Computed values

HSEsol gives a neutral missing S atom (next to 2 La and 4 Y) in lanthanum yttrium sulfide La3Y5S8 (R-3m) (32-atom supercell) a near-Fermi-level density of states (DOS, window half-width ≈ 0.4 eV) of 0.400 states/eV per atom.
PBEsol gives NaLiMnI2Br2 (C2) a calculated energy band gap of 2.01 eV.
EAM (force field) predicts that the (110) surface of Ni-Al compound NiAl4 (I4/mmm) (t_film = 7.8 Å) has a surface energy γ of 1.24 J/m².
mBEEF gives the (110) surface of AgO8P3 (C2/m) (t_film = 12.3 Å) (remark: doubtful: it includes the strain energy of another functional's geometry) a surface energy γ of 1.35 J/m².
vdW-DF-cx gives the hafnium zirconium carbide Hf2ZrC2 (R-3m) a near-Fermi-level density of states (DOS, window half-width ≈ 0.4 eV) of 0.494 states/eV per atom.
BEEF-vdW gives silver aluminum telluride (I-42d) a bulk modulus B of 39 GPa.
PET-OMAD-S (machine-learned potential) gives the yttrium zirconium arsenide YZrAs (P4/nmm) (remark: without LO-TO splitting) a highest Γ-point phonon frequency of 262 cm⁻¹.
HLE17 gives a neutral Au vacancy in La3Rh7Au2 (C2/m) (36-atom cell) a near-Fermi-level density of states (DOS, window half-width ≈ 0.4 eV) of 0.983 states/eV per atom.